First-principles data

rhombohedral Sn8SSe3Te4 [R-3m]; PBEsol; bulk modulus 53 GPa
LiYOS [P4/nmm]; PBEsol; bulk modulus 76 GPa
tetragonal Sr4SbBiO [I4mm]; PET-MAD-S 1.6 (machine-learned potential); bulk modulus 37 GPa
trigonal cesium lead aluminum chloride CsPbAlCl6 [P312]; PBEsol; bulk modulus 15 GPa
orthorhombic ScOF [Pnma]; PBEsol; bulk modulus 141 GPa
monoclinic Lu2HfZrN2O4 [C2]; PBEsol; bulk modulus 169 GPa
tetragonal AuCuInGaTe4 [I-4]; PET-OMAD-S (machine-learned potential); bulk modulus 51 GPa
tetragonal Ba2ZnGa intermetallic [P4/mmm]; HSE06; bulk modulus 23 GPa
orthorhombic CrNi5 intermetallic [Cmmm]; MACE-MPA-0 (machine-learned potential); bulk modulus 208 GPa
MgMn3STe3 [Amm2]; PBEsol (remark: not the ground state); bulk modulus 45 GPa
monoclinic Cs2Pb2STe2 [C2/m]; PBEsol; bulk modulus 13 GPa
tetragonal Sc2LaNi intermetallic [P4mm]; PET-OMat-S (machine-learned potential); bulk modulus 52 GPa
ZnAg2SiTe4 [I-42m]; PBEsol; bulk modulus 50 GPa
Sc4AsS3 [I4/mmm]; PBEsol; bulk modulus 105 GPa
tetragonal Ti2VPt intermetallic [P4/mmm]; HSE06; bulk modulus 188 GPa
rhombohedral Zr2VGa3 intermetallic [R-3m]; PET-OMat-S (machine-learned potential); bulk modulus 110 GPa
orthorhombic hafnium tantalum silicide HfTa3Si2 [Fmm2]; PET-OMat-S (machine-learned potential); bulk modulus 187 GPa
cubic ScZnNiIn intermetallic [F-43m]; HSE06; bulk modulus 102 GPa
monoclinic rubidium lanthanum bismuth sulfide Rb2LaBiS4 [P2/m]; PBEsol; bulk modulus 41 GPa
RbCdSbBr3Cl3 [P1]; PET-OMat-S+D3(BJ) (machine-learned potential) (remark: doubtful: it relaxed to a cell whose proportions differ from the given one's by over 8%); bulk modulus 9 GPa
rhombohedral SrCaZrPbO6 [R3]; SevenNet-0 (machine-learned potential); bulk modulus 115 GPa
tetragonal Sr4Ir4AlCdSi2 [I4mm]; PET-OMat-S (machine-learned potential); bulk modulus 42 GPa
tetragonal Nb4WMo3 intermetallic [P4/mmm]; PBEsol; bulk modulus 237 GPa
InGaAl4N5As [Cm]; PET-OMat-S (machine-learned potential); bulk modulus 135 GPa
orthorhombic Ga5NP4 [Imm2]; PBEsol; bulk modulus 95 GPa
trigonal Pb2SiGeC2 [P3m1]; PBEsol; bulk modulus 61 GPa
Ba2HgGe [Fm-3m]; r2SCAN; bulk modulus 31 GPa
orthorhombic strontium gallium silicide SrGaSi [Pmmm]; MACE-MPA-0 (machine-learned potential); bulk modulus 52 GPa
InNbO4 [P2/c]; PBEsol; bulk modulus 174 GPa [measured: bulk modulus = 179 GPa (wolframite)]
ZnInGaSnN4 [Pm]; PBEsol; bulk modulus 148 GPa
tetragonal TiVZn4 intermetallic [P4/mmm]; HSE06; bulk modulus 112 GPa
tetragonal beryllium thallium aluminum selenide BeTlAlSe4 [I-4]; PBEsol; bulk modulus 41 GPa